Calculations on Rb₂AlH₄F (P4/mmm, no. 123) with AFQMC on the volume (against r2SCAN) yield a correction by AFQMC to the volume of -2.3 %.

With AFQMC on the volume (against r2SCAN), we obtain for K₂NaAlF₆ (dipotassium sodium aluminum hexafluoride) (Fm-3m, no. 225) a correction by AFQMC to the volume of -0.5 %.

Calculations on Ca₃PN (Pm-3m, no. 221) with AFQMC on the volume (against r2SCAN) yield a correction by AFQMC to the volume of 1.0 %.

Calculations on NbBO₄ (I4₁/amd, no. 141) with AFQMC on the volume (against r2SCAN) yield a correction by AFQMC to the volume of -1.0 %.